DFT results

- Sc4Au3In (R-3m, No. 166), 1.5 GPa: PBEsol lowest zone-centre optic mode frequency (negative when imaginary) 26.72 cm^-1
- CrNi2Pd (P4/mmm, No. 123): MACE-MPA-0 (machine-learned potential) lowest zone-centre optic mode frequency (negative when imaginary) 146.4 cm^-1
- NbMo5PtAl (Pmm2, No. 25): optB88-vdW volume 15.9 Å³ per atom
- In4AlP4Sb (Imm2), +0.75% uniaxial strain along [010]: PET-OMAD-S (machine-learned potential) volume 26.0 Å³ per atom
- Zn5AgSi (P4/mmm, No. 123): HSE06 computed band gap 0.00 eV
- La5YAl2C2 (I4/mmm): PBEsol (remark: doubtful: the cell and its end members may not have kept one structure) mixing energy relative to Y3AlC and La3AlC in the Pm-3m structure 15.65 meV atom⁻¹
- In4Si3GeO14 (P1, No. 1): optB88-vdW (remark: doubtful: it includes the strain energy of another functional's geometry) enthalpy of formation -2.30 eV atom⁻¹
- LaAu2Ag2 (I4/mmm, No. 139): WC electronic density of states near the Fermi level (within about 0.2 eV) 0.419 states/eV per atom